{"compound": "TaRhTe4", "system": "sheet", "method": "PBE", "electron affinity [eV]": 4.42}
{"compound": "monoclinic Rb2N2O3Se2S", "space_group": "Pm", "system": "+1.6% biaxial (001) strain at constant perpendicular cell length", "method": "MACE-MPA-0+D3(BJ) (machine-learned potential)", "energy relative to the unstrained cell [meV/atom]": 1.294, "mean in-plane stress, positive in tension [GPa]": 0.514}
{"compound": "SnGe7S2Se6", "space_group": "Pm", "system": "-1.6% biaxial strain in the (001) plane", "method": "PBEsol", "theoretical band gap [eV]": 0.27}
{"compound": "hexagonal Fe2GaSi", "space_group": "P-6m2", "method": "PBEsol", "volume [Å³/atom]": 13.3}